* (2×1) Ge(100) dimer surface with OH–dimer–H units, OH consistently on the same side of the row, recoil ejection of GeH from the surface, GeH recoiling as a unit along the outward normal, bound to the surface by 3 Ge–Ge bonds, its Ge initially 2.12 Å below the uppermost atom, 1.28 nm² supercell at 0 K: DFT (r2SCAN) (remark: Bader's method divides the host's own bonds unreliably) pre-recoil Bader charge Q<sub>B</sub> of the Ge that receives the kick 0.28 e, average QTAIM charge of the Ge atoms directly bonded to it before the impulse 0.19 e